Simulation summary

At the r²SCAN+rVV10 with HSE06 band edges level, a film of cubic barium fluoride (111) on cubic rubidium fluoride (100) shows a valence offset (film less substrate) of -0.398 eV and a conduction offset (film less substrate) of 0.695 eV.

At the r²SCAN+rVV10 with HSE06 band edges level, a film of hexagonal gallium nitride (10-10) on cubic rubidium iodide (110), fit 3 shows a valence offset (film less substrate) of 0.733 eV and a conduction offset (film less substrate) of -0.673 eV.

At the r²SCAN+rVV10 with HSE06 band edges level, Pm-3m KMgF3(110) on Fm-3m CsF(100), fit 2 shows a valence offset (film less substrate) of -2.28 eV and a conduction offset (film less substrate) of 0.174 eV.

At the r²SCAN+rVV10 with HSE06 band edges level, a film of cubic rubidium chloride (100) on cubic boron arsenide (110) shows a valence offset (film less substrate) of -1.86 eV and a conduction offset (film less substrate) of 2.68 eV.

According to r²SCAN+rVV10 with HSE06 band edges, Pnma CaSnO3(010) on C2/m Al2O3(100) has a valence offset (film less substrate) of 0.0576 eV and a conduction offset (film less substrate) of -2.37 eV.

According to r²SCAN+rVV10 with HSE06 band edges, a film of monoclinic strontium metaniobate (101) on trigonal barium zincate (10-10) has a valence offset (film less substrate) of -1.13 eV and a conduction offset (film less substrate) of -0.604 eV.

According to r²SCAN+rVV10 with HSE06 band edges, Fm-3m NaI(110) on Cc Cu2GeSe3(010) has a valence offset (film less substrate) of -1.35 eV and a conduction offset (film less substrate) of 2.64 eV.

At the r²SCAN+rVV10 with HSE06 band edges level, R-3m RbLaO2(10-14) on F-43m YPtSb(110) shows a valence offset (film less substrate) of -3.76 eV and a conduction offset (film less substrate) of 0.340 eV.

At the r²SCAN+rVV10 with HSE06 band edges level, a film of cubic cadmium fluoride (110) on tetragonal zinc fluoride (110) shows a valence offset (film less substrate) of -0.105 eV and a conduction offset (film less substrate) of -1.03 eV.

According to r²SCAN+rVV10 with HSE06 band edges, a film of cubic zinc selenide (110) on rock-salt magnesium oxide (100) has a valence offset (film less substrate) of 0.491 eV and a conduction offset (film less substrate) of -3.86 eV.

According to r²SCAN+rVV10 with HSE06 band edges, a film of trigonal lanthanum oxide (0001) on rhombohedral indium monoselenide (0001) has a valence offset (film less substrate) of -0.313 eV and a conduction offset (film less substrate) of 3.84 eV.

According to r²SCAN+rVV10 with HSE06 band edges, P63mc AlN(11-20) on F-43m ZnS(110) has a valence offset (film less substrate) of -0.700 eV and a conduction offset (film less substrate) of 1.54 eV.